formula & symmetry & case & functional & electron affinity (EA) [eV] \\
\hline
(11-20) LaCu2InO4 surface & P-3m1 & 5.4 Å film & r2SCAN+rVV10 & 3.39 \\
(100) CdHg4SSe4 surface & I-4m2 & 8.6 Å film & PBEsol & 4.73 \\
AsSe2 & C2/m & freestanding sheet, 1 layer & HSE12s & 3.99 \\
MgZn5O6 & C2/m & (100) surface, 19.1 Å film & HSE06 & 3.13 \\